compound & space group & functional & formation energy [eV/atom] \\
\hline
Hg2CdSeS2 & Cmc21 & HSE06+D3 & -0.40 \\